ZnO(10-10) (wurtzite), fluorinated, 11.9 F per square nanometre, surface Zn atom (bonded to 2 O and 2 F, and to O of the adsorbate; 1.0 Å below the adsorbate-free surface's top heavy atom) beside intact adsorbed RuO4, surface coverage 0.75 nm⁻² by r²SCAN on r²SCAN+rVV10 geometries (remark: the surface is metastable, as it has a lower form) → net Bader charge of the zinc atom in the ground state 1.42 e, net Bader charge of the core-ionized zinc atom, core-hole charge included 2.02 e